crystal & space group & theory & result & measured \\
\hline
trigonal LaYAg2Pb2 & P3m1 & r2SCAN & average volume per atom 26 Å3/atom & - \\
orthorhombic MoRh6Zn5 & Cmmm & r2SCAN & single-crystal elastic constant C11 335 GPa; single-crystal elastic constant C12 115 GPa; single-crystal elastic constant C13 173 GPa; single-crystal elastic constant C22 336 GPa; single-crystal elastic constant C23 173 GPa; single-crystal elastic constant C33 280 GPa & - \\
MnFe3 & I4/mmm & r2SCAN & ε2^inter(0.5 eV) 109; ε2^inter(0.75 eV) 40; ε2^inter(1 eV) 19; ε2^inter(1.25 eV) 14; ε2^inter(1.5 eV) 13; ε2^inter(2 eV) 13 & - \\
monoclinic HgAu2Te2 & C2/m & r²SCAN+rVV10 & Hg 5d PDOS per atom integrated over occupied states 9.9; VBM-referenced center of mass of the occupied Hg 5d partial DOS -7.22 eV; Au 5d PDOS per atom integrated over occupied states 9.7; VBM-referenced center of mass of the occupied Au 5d partial DOS -3.64 eV; Te 5s PDOS per atom integrated over occupied states 1.9; VBM-referenced center of mass of the occupied Te 5s partial DOS -11.50 eV & - \\
cubic SrCu7O12 & Im-3 & r2SCAN & mean Bader basin volume V_Bader of Sr 13.6 Å^3; mean Bader basin volume V_Bader of Cu 7.8 Å^3; mean Bader basin volume V_Bader of O 10.3 Å^3 & - \\
monoclinic Ca2TeO5 & C2/c & r2SCAN & single-crystal elastic constant C46 1.8 GPa & - \\
rhombohedral Cd2PaVO6 & R3 & r²SCAN shifted to the HSE06 gap & calculated absorption onset relative to the band gap 0.57 eV; photon energy at which the direct absorption coefficient reaches 10 μm⁻¹ 2.80 eV; α_dir(589 nm) 0.00 per μm; theoretical maximum power conversion efficiency of a 0.5 μm thick solar cell from direct absorption 6.4 % & - \\
monoclinic AuBiAs2 & C2/m & r2SCAN & perceptual lightness L* 80; CIELAB a* -2; CIELAB b* 2; C*ab 2 & - \\
tetragonal DyMn2Si2 & I4/mmm & r2SCAN & ratio of absorption cross-section to particle volume for a small sphere suspended in water at wavelengths of 400 to 700 nm 15 μm²/μm³; ratio of absorption cross-section to particle volume for a small sphere suspended in water at wavelengths of 700 to 1350 nm 5.3 μm²/μm³ & - \\
orthorhombic hafnia & Pmn2_1 & HSE06 & calculated band gap 5.5 eV & HfO2 (phase not stated): band gap 5.8 eV (approximate value) \\
trigonal Ba3ScTa2O9 & P-3m1 & r2SCAN & magnitude of the Ta quadrupole coupling constant 84.4 MHz; highest Ta NQR frequency 18.1 MHz & - \\
trigonal AgRuF6 & P-31c & r2SCAN & average volume per atom 15 Å3/atom & - \\
rhombohedral Nb2V3Ru & R-3m & r2SCAN & product of resistivity and electron mean free path along the least favourable axis 13.4 ×10⁻¹⁶ Ω m² & - \\
tetragonal YAg2Sn2 & P4/nmm & r2SCAN & intensity reflection coefficient at 450 nm 55 %; intensity reflection coefficient at 550 nm 62 %; intensity reflection coefficient at 633 nm 59 %; intensity reflection coefficient at 650 nm 58 % & - \\
Cu3NiCl8 & C2/m & r²SCAN+U+rVV10 shifted to the HSE06 gap & long-wavelength refractive index 2.00; high-frequency dielectric constant 4.02; n(589 nm) 2.13; long-wavelength birefringence 0.268; refractive-index anisotropy at 589 nm 0.317; photon energy at which the direct absorption coefficient reaches 1 μm⁻¹ 2.54 eV & - \\
tetragonal NbPt6Cu & P4/mmm & r2SCAN & bare plasma frequency ωpl 4.18 eV; √⟨v_F²⟩ 3.46 ×10⁵ m/s; ρλ 10.8 ×10⁻¹⁶ Ω m²; ħω_p,min 3.66 eV; maximum plasma frequency 4.41 eV; best-axis ρλ 9.91 ×10⁻¹⁶ Ω m² & - \\
triclinic C12H18Cu4I4N4 & P-1 & r²SCAN+rVV10 shifted to the HSE06 gap & long-wavelength refractive index 1.95; high-frequency dielectric constant 3.81; n(589 nm) 2.01; long-wavelength birefringence 0.148; refractive-index anisotropy at 589 nm 0.161; Abbe value 23 & - \\
Ge7F16 & Cc & r²SCAN+rVV10 shifted to the HSE06 gap & refractive index along the b axis at 589 nm 1.69; n(589 nm) at 17° from the a axis 1.72; n at 589 nm along the indicatrix axis 17° from the crystallographic c axis 1.74 & - \\
tetragonal CrHfNbO6 & P4_2nm & r²SCAN+U & bulk modulus K 225 GPa & - \\
MgCu15Zn4 & P4/mmm & r2SCAN & Cu–Cu nearest-neighbor distance 2.56 Å; minimum Cu–Zn interatomic distance 2.56 Å; minimum Mg–Cu interatomic distance 2.58 Å & - \\
monoclinic Ca3Zn2Si2 & C2/m & r2SCAN & perceptual lightness L* 76; CIELAB a* -1; CIELAB b* 2; C*ab 2 & - \\
orthorhombic Ba2RhPdBi4 & Amm2 & r²SCAN+rVV10 & Bi 6s PDOS per atom integrated over occupied states 1.8; EF-referenced center of mass of the occupied Bi 6s partial DOS -11.05 eV; Bi 6p PDOS per atom integrated over occupied states 3.7; EF-referenced center of mass of the occupied Bi 6p partial DOS -2.74 eV & - \\
triclinic C6H8N2O2S & P-1 & r²SCAN+rVV10 shifted to the HSE06 gap & long-wavelength refractive index 1.77; high-frequency dielectric constant 3.12; n(589 nm) 1.81; long-wavelength birefringence 0.398; refractive-index anisotropy at 589 nm 0.461; Abbe value 22 & - \\
CaSn(PO4)2 & C2/m & r2SCAN & electron effective mass along b 0.51 m_0; effective mass of electrons at an angle of 6° to the normal of the (100) plane 0.81 m_0; me* at 6° from c 0.91 m_0 & - \\